Simulation summary

(100) germanium with a 2×1 dimer reconstruction and every dimer atom singly Br-terminated, etch step (*Ge)2(*GeBr)GeBr + H2O(g) + H2O(g) → (*Ge)2(*GeBr)Ge(OH) + HBr(g) + H2O(g) (H2O replacing Br, with a second H2O as the proton's relay), simulation box with 1.28 nm² in-plane area by r2SCAN+rVV10 (remark: this method missed its lab check on barriers; the saddle may be that of another motion) -> activation energy Ea with respect to the adsorbed reactant state 1.07 eV, TS energy relative to isolated reactants 0.06 eV, ΔE‡_rev (adsorbed products → TS) 0.16 eV, overall activation energy (maximum energy rise from any state to any later state, desorption included) 1.72 eV
Sc [#194], decohesion between adjacent (10-11) planes, split where the atomic layer spacing is 2.10 Å by r2SCAN (remark: not checked against measurements; a lower, probably false magnetic state was set aside) -> ideal work of separation to form two surfaces relaxed with (1×1) periodicity 2.61 J m-2, sum of the unrelaxed surface energies of the two cleavage faces (γ1 + γ2) 2.70 J m-2, theoretical cohesive strength for rigid-block separation 11.6 GPa, separation δ at maximum traction 0.94 Å, unrelaxed cleavage energy per broken bond 0.48 eV
the reaction SiClF3* → SiF3* + Cl* on Co/Si-terminated CoSi2(110) by rev-vdW-DF2 (remark: this method missed its lab check) -> ETS − EIS, with the adsorbed reactant as initial state 0.55 eV, transition-state level on the energy profile, with the gas-phase reactant as zero 0.26 eV
α-cristobalite SiO2(101) with 4.9 single silanols per nm², band of the C-H stretch of CH3 bonded to N (the higher in wavenumber of 2 such; one mode per cell) at the reacting site after the step Hf-O-H* + Zr(NMe2)4 → Hf-O-Zr(NMe2)3* + HNMe2 (earlier: HfCl4 binds at O-H and loses Cl as HCl, then H2O replaces the grafted group's Cl with OH, releasing HCl (three times)), 1.6 nm² cell by r2SCAN+rVV10 (remark: not checked against measurements; the product may have lower forms) -> surface-normal component of the infrared intensity per cell 22 km/mol
NH3* + O* -> NH2* + OH* on Hf/N-terminated HfN (100) by harmonic transition-state theory on r2SCAN+rVV10//rev-vdW-DF2 (remark: the same calculation in rev-vdW-DF2 missed its lab check on barriers) -> log10 of the reverse reaction rate per site in s⁻¹ at unit coverages and 300 °C 6.8
a-In2O3, 108 O atoms, quenched structure 7, no defects by LAK on r2SCAN geometries (remark: such values missed their lab check; a learned potential made the glass) -> mean absolute ¹⁷O quadrupolar coupling constant C_Q over all sites 2.92 MHz, mean absolute value of C_Q (e²qQ/h) for ¹⁷O at the 44 sites bound to 3 metal centres 4.08 MHz, mean absolute value of C_Q (e²qQ/h) for ¹⁷O at the 64 sites bound to 4 metal centres 2.12 MHz
In-doped wurtzite CdS (P6₃mc) with In on 1.39% of the Cd sites (2.8×10²⁰ cm⁻³), periodic dopants (q = 0), undoped r2SCAN+rVV10 cell by r2SCAN (remark: not checked against measurements) -> average linear lattice expansion if the cell were free to relax 0.087 %, relative change in lattice parameter c on relaxing the cell 0.150 %, strain normal to the c axis if the cell were allowed to relax 0.055 %, Δa/a per unit doping concentration 3.13 Å3, calculated change in Eg due only to the lattice strain from the dopants -0.008 eV
Ru(0001), with a quarter layer of O in hcp hollows (2×2), Al atom (bonded to C and 2 Cl, and to O of the surface) of intact adsorbed AlMeCl2, coverage 0.99 per nm² by r2SCAN+rVV10 -> bond distance R(Al–C) 1.92 Å, bond distance R(Al–Cl) 2.27 Å, Al(adsorbate)-O(surface) bond distance 1.77 Å, height z (z = 0 at the top heavy atom of the adsorbate-free surface) 1.7 Å